Crystal  Symmetry  Method  ⟨d⟩ from the Mg site to its 6 NNs [angstrom]
ordered MgSe0.4Te0.6  C2/m  r²SCAN  2.886
CdMgCl4  C2/m  PBE+D3(BJ)  2.527